First-principles data

[DFT-r2SCAN] Na_i in amorphous Y2O3, in charge state +1, mean value across supercells (remark: a learned potential made the glass): strain energy of the amorphous host at the migration saddle point = 1.08 eV
[DFT-r2SCAN] an extra Ir atom in amorphous HfSiO4, charge +1, mean over cells (remark: a learned potential made the glass): strain energy of the amorphous host at the migration saddle point = 1.93 eV